DFT results

1. (0001) surface of β-Si3N4 with NH2 and NH coverages of 6.0 and 6.0 nm⁻², C atom (in CH3O3S, which has no bond to the surface; bonded to 3 H and S) of reacted MeSO3H (split into CH3O3S (with no bond to the surface) and H (on N)), adsorbed at a surface density of 0.67 × 10¹⁴ per cm²: HSE06 ΔSCF on r2SCAN+rVV10 geometries (remark: not checked against measurements; other products may be lower) C 1s core-electron binding energy shift (ΔCEBE) from C attached to 3 H and one S in gaseous MsOH -2.60 eV
2. SiO2 on the polar faces of 4H-SiC (model 4), C atom (bonded to 3 Si at 1.88 Å; 0.0 Å from the defect's centre; 0.4 Å into the amorphous SiO2 from the interface at the Si face (0001) of 4H-SiC) at a C dangling bond (backed by three Si, a C adatom on the hollow site) (charge -1; 0.4 Å into the amorphous SiO2 from the interface at the Si face (0001) of 4H-SiC) in a stack: HSE06 ΔSCF (remark: atoms' shifts narrowly missed their lab check; one small model of the interface; includes this model's interface dipole) C 1s CLS vs. the mean BE inside defect-free 4H-SiC -1.93 eV
3. pristine Rh(111), C atom (in CH3Ga; bonded to 3 H and Ga) of reacted GaMe3 (split into CH3Ga (on Rh) and 2 × CH3 (on Rh)), adsorbed at a surface density of 1.01 × 10¹⁴ per cm²: PBEsol ΔSCF on r2SCAN+rVV10 geometries (remark: not checked against measurements; other products may be lower) C 1s core-level shift relative to C bonded to 3 H and Ga in gas-phase GaMe3, with the work function of the adsorbate-free surface added -0.55 eV
4. pristine Ru(0001), C atom (bonded to H, 2 C and Ru; one of 5 alike) of intact adsorbed (benzene)(1,3-cyclohexadiene)ruthenium, adsorbed at a surface density of 0.99 × 10¹⁴ per cm²: r2SCAN ΔSCF on r2SCAN+rVV10 geometries (remark: not checked against measurements; partly dissociated, with a bond stretched by over 18%; at best metastable, as a reacted form is lower) core-level C 1s binding-energy shift (relative to C bonded to H, 2 C and Ru in gaseous Ru(C6H6)(chd), 1.43, 1.52 and 2.16 Å from its heavy neighbours, after adding the adsorbate-free surface's work function) 0.04 eV, initial-state part of the C 1s shift (relative to C bonded to H, 2 C and Ru in gaseous Ru(C6H6)(chd), 1.43, 1.52 and 2.16 Å from its heavy neighbours, after adding the adsorbate-free surface's work function) 2.17 eV, final-state (screening) part of the C 1s shift (relative to C bonded to H, 2 C and Ru in gaseous Ru(C6H6)(chd), 1.43, 1.52 and 2.16 Å from its heavy neighbours, after adding the adsorbate-free surface's work function) -2.13 eV
5. 4H-SiC, vacant C site adjacent to a substitutional N impurity at the C site (Va(C)–N(C)), 4H polytype, charge +1, on the C site with 4 Si at 1.89 Å and the C site with 4 Si at 1.88 to 1.90 Å, atom: C with 4 Si at 1.88 to 1.97 Å, 2.9 Å from the defect: r2SCAN ΔSCF (remark: such values missed their lab check) C 1s core-level shift relative to the same site in the perfect crystal 0.77 eV, ΔEB(C 1s) relative to the perfect-crystal C site average 0.80 eV, initial-state C 1s binding-energy shift with respect to the corresponding site in the pristine crystal 0.97 eV, final-state contribution to the C 1s core-level shift relative to the same site in the perfect crystal -0.20 eV
6. pristine W(110), C atom (in C2H5Zn; bonded to 3 H and C) of reacted ZnEt2 (split into C2H5Zn (on W) and C2H5 (on W)), adsorbed at a surface density of 0.88 × 10¹⁴ per cm²: RPBE ΔSCF on r2SCAN+rVV10 geometries (remark: not checked against measurements; other products may be lower; a charge-transfer final state, so the main line may lie higher) C 1s core-electron binding energy shift (ΔCEBE) from C bonded to 3 H and C in an isolated ZnEt2 molecule, with the adsorbate-free slab's work function added -1.28 eV
7. Ir(111) surface with a 1/4 ML (2×2) oxygen overlayer in fcc hollow sites, C atom (bonded to F and 2 C, and to Ir of the surface; one of 2 alike) of intact adsorbed hexafluorobutadiene, adsorbed at a surface density of 0.98 × 10¹⁴ per cm²: RPBE ΔSCF on r2SCAN+rVV10 geometries (remark: not checked against measurements; at best metastable, as a reacted form is lower; a bond of the surface opens) core-level C 1s binding-energy shift (relative to C bonded to 2 C and F in gaseous C4F6, after adding the adsorbate-free surface's work function) -2.19 eV
8. amorphous InGaZnO4 with 6.9 OH groups/nm², C atom (in C4H10Al; bonded to 2 H, C and Al; C-C 1.53 Å, C-Al 1.97 Å) of reacted AlEt3 (split into C4H10Al (on O) and C2H5 (on Ga)), adsorbed at a surface density of 0.86 × 10¹⁴ per cm²: HSE06 ΔSCF on r2SCAN+rVV10 geometries (remark: not checked against measurements; one small patch, and a learned potential made the glass; the surface is metastable, as it has a lower form; other products may be lower) XPS chemical shift of C 1s with respect to C bound to 2 H, C and Al in gaseous triethylaluminium -0.98 eV